Ac2PtO4 (Cmce) by r²SCAN → mean atoms-in-molecules (AIM) charge on Pt 0.70 e, mean atoms-in-molecules (AIM) charge on Ac 2.24 e, mean atoms-in-molecules (AIM) charge on O -1.29 e
Ca2Pd3AuSb4 (P-4m2) by r²SCAN → N(EF) 0.32 per eV per atom
KAsO2 (Pbcm) by GW (G0W0 from r2SCAN) → calculated band gap 6.4 eV
La2ScRh4As3 (P-4m2) by r²SCAN → mean Bader atomic volume of lanthanum 20.8 Å3, mean Bader atomic volume of scandium 11.1 Å3, mean Bader atomic volume of rhodium 19.8 Å3, mean Bader atomic volume of arsenic 19.2 Å3